When F-doped amorphous Ga-Zn-O (one F_O, Ga:Zn = 5:1) (at an O site originally bonded to Ga at 1.84 Å, Ga at 1.92 Å, Ga at 1.96 Å) is calculated with r2SCAN (remark: a learned potential made the glass; not checked against measurements; one site in one model), the transition level below conduction band (+1/-1) is -0.64 eV.
We ran HSE06 on N-doped amorphous In-Zn-O (one N_O, In:Zn = 2:1) (mean over sites) (remark: a learned potential made the glass; not checked against measurements, and a related check on crystals missed; the RPA puts such levels lower in energy) and found that its transition level below conduction band (+1/-1) is 0.24 eV.
We ran DD-PBE0 on the O-site N dopant in amorphous InGaZnO (In/Ga/Zn = 5/1/3) (at an O site originally bonded to Zn at 2.10 Å, In at 2.10 Å, In at 2.12 Å, In at 2.33 Å) (remark: a learned potential made the glass; not checked against measurements, and a related check on crystals missed; a single hole may be bound too weakly; one site in one model) and found that its transition level below conduction band (+1/0) is 1.27 eV, its transition level below conduction band (0/-1) is 1.30 eV, its transition level above valence band (+1/0) is 1.73 eV and its transition level above valence band (0/-1) is 1.70 eV.
We ran DD-PBE0 on H interstitial in amorphous InGaZnO4 (cooling rate 3 K/ps) (mean over sites) (remark: a learned potential made the glass; not checked against measurements) and found that its transition level below conduction band (+1/-1, counting only the hydride at -1) is -0.54 eV.
When oxygen interstitial (O_i) in amorphous In-Zn oxide with In:Zn = 5:1 (at a site where it rests at charge 0 as a peroxide ion, with O bonded to In at 2.31 Å, In at 2.36 Å, In at 2.42 Å, and O bonded to Zn at 2.06 Å, In at 2.20 Å, In at 2.39 Å) is calculated with HSE06 (remark: a learned potential made the glass; not checked against measurements, and a related check on crystals missed; a single hole may be bound too weakly; one site in one model; a lower form of another sort isn't counted), the transition level below conduction band (0/-1) is -0.34 eV, the transition level below conduction band (-1/-2) is 0.95 eV, the transition level above valence band (0/-1) is 2.37 eV and the transition level above valence band (-1/-2) is 1.08 eV.
We ran HSE06 (relaxed in HSE06) on molecular O2 trapped interstitially in an amorphous In/Ga/Zn oxide, In:Ga:Zn = 2:1:3 (at a site beside a void where it rests at charge 0 as a triplet O2 molecule, with O bonded to Zn at 2.29 Å, and O bonded to In at 2.55 Å) (remark: a learned potential made the glass; not checked against measurements, and a related check on crystals missed; one site in one model) and found that its transition level below conduction band (0/-1) is 1.13 eV.
We ran dielectric-dependent range-separated hybrid r2SCAN on CH3 substituting for N in freestanding monolayer h-BN (remark: one charge is never the lowest in HSE06 (negative U); the conduction band edge is a weakly bound state; such values missed their lab check) and found that its transition level below conduction band (+2/+1) is 7.17 eV and its transition level below conduction band (-1/-2) is 1.16 eV.
When N on O's site in amorphous In-Zn oxide (In:Zn = 1:3) (at an O site originally bonded to Zn at 1.95 Å, Zn at 2.00 Å, Zn at 2.03 Å, In at 2.05 Å) is calculated with HISS (remark: a learned potential made the glass; not checked against measurements, and a related check on crystals missed; a single hole may be bound too weakly; one site in one model), the transition level below conduction band (+1/0) is 0.89 eV, the transition level below conduction band (0/-1) is 1.47 eV, the transition level above valence band (+1/0) is 1.97 eV and the transition level above valence band (0/-1) is 1.39 eV.